Calculated properties

MACE-MPA-0 (machine-learned potential) predicts that Hf₃ScGa₂Al₂ (C2/m) has a K_0 of 101 GPa. DFT (LDA) gives a (100)-oriented slab of Ti₂SiGe (about 7 Å thick, orientation given in the ordered crystal's axes, with niobium in place of the outermost titanium) a workfunction of 4.40 eV. DFT-PBEsol predicts that Y2ZnCu (Fm-3m) has a ΔE_f of -0.24 eV atom⁻¹. PET-MAD-S 1.6 (machine-learned potential) gives RuRh₃Al₄ (Im3̄m) a ΔE_f of -1.09 eV atom⁻¹.